As measured, unstrained Fe4N (Pm-3m) has an ordered moment of 2 μB (for Fe, face-centre site next to N, approximate).
Q: What does LDA (VWN) give for tetrairon nitride (Fe4N) in No. 221 (+1% strain along [001], no Poisson relaxation)?
A: The electronic density of states near the Fermi level (within about 0.2 eV) is 1.139 states/eV per atom, the spin polarisation near the Fermi level is -26.59 % and the maximum spin magnetic moment on a single atom is 2.823 Bohr magnetons.

Task: estimate the LDA result for CrWTaC in No. 164 (uniaxially strained by +2.4% along [0001]).
Answer: electronic density of states near the Fermi level (within about 0.2 eV) 0.866 states/eV per atom, strain energy E_s 7.419 meV/atom and σ_uniaxial (tensile > 0) 7.890 GPa

Q: What does r²SCAN give for Ru2NbTi in No. 51?
A: The electronic density of states near the Fermi level (within about 0.2 eV) is 0.600 states/eV per atom.

Task: estimate the GGA-PBE result for a 2D form of NiSBr (using the CrSBr cell parameters).
Answer: electronic density of states near the Fermi level (within about 0.2 eV) 0.603 states/eV per atom

Q: What does LDA give for L12 Ir3Sc in No. 221?
A: The electronic density of states near the Fermi level (within about 0.2 eV) is 1.061 states/eV per atom and the Fermi velocity averaged over the Fermi surface is 3.914 10⁵ m/s.

Q: What does GGA-PBE give for HgPbSTe in No. 123?
A: The electronic density of states near the Fermi level (within about 0.2 eV) is 0.342 states/eV per atom and the Fermi velocity averaged over the Fermi surface is 6.599 10⁵ m/s.

Task: estimate the GGA-PBE result for Zr4ZnGeC2 in P-6m2 (-2.4% uniaxial strain along [11-20]).
Answer: electronic density of states near the Fermi level (within about 0.2 eV) 0.549 states/eV per atom, strain energy E_s 5.818 meV/atom and σ_uniaxial (tensile > 0) -4.813 GPa

Task: estimate the GGA-PBE result for Zr2NbN3 in Immm (+1.2% biaxial strain in the (001) plane).
Answer: electronic density of states near the Fermi level (within about 0.2 eV) 0.370 states/eV per atom, strain energy E_s 4.788 meV/atom and direction-averaged in-plane stress σ_ip (positive for tension) 5.527 GPa

Q: What does rVV10 give for CoNi3Si4 in Pm (at 8 GPa)?
A: The electronic density of states near the Fermi level (within about 0.2 eV) is 0.282 states/eV per atom.

Q: What does GGA-PBEsol give for NbZrV2Si4 in Pmm2 (at 12 GPa)?
A: The electronic density of states near the Fermi level (within about 0.2 eV) is 0.669 states/eV per atom.

Q: What does GGA-PBEsol give for HfZr2TiN4 in Pmm2?
A: The electronic density of states near the Fermi level (within about 0.2 eV) is 0.353 states/eV per atom.

Task: estimate the GGA-PBEsol result for CuRuMo2 in No. 99.
Answer: electronic density of states near the Fermi level (within about 0.2 eV) 1.014 states/eV per atom, Fermi velocity averaged over the Fermi surface 2.595 10⁵ m/s, polarization-averaged intraband plasma energy 4.072 eV, free-carrier plasma energy in the ab plane 4.037 eV, c-axis unscreened plasma energy 4.142 eV and orientation-averaged ρλ product 9.813 10⁻¹⁶ Ω m²

Task: estimate the GGA-PBE result for Hf4CN2 in I4/mmm (on the lattice of Nb4CN2).
Answer: electronic density of states near the Fermi level (within about 0.2 eV) 0.473 states/eV per atom

Task: estimate the GGA-PBE result for ordered Co2Hf0.5Zr0.5Si2 in No. 12 (+3% strain along [100], no Poisson relaxation).
Answer: electronic density of states near the Fermi level (within about 0.2 eV) 0.512 states/eV per atom, strain energy E_s 11.96 meV/atom and σ_uniaxial (tensile > 0) 9.211 GPa

Q: What does LDA give for Nb2CrN3 in No. 139 (remark: not the ground state)?
A: The electronic density of states near the Fermi level (within about 0.2 eV) is 0.542 states/eV per atom, the spin polarisation near the Fermi level is 13.98 % and the maximum spin magnetic moment on a single atom is 2.329 Bohr magnetons.

Q: What does LDA give for 1T-TaSe2 in P-3m1?
A: The electronic density of states near the Fermi level (within about 0.2 eV) is 0.490 states/eV per atom and the Fermi velocity averaged over the Fermi surface is 5.686 10⁵ m/s.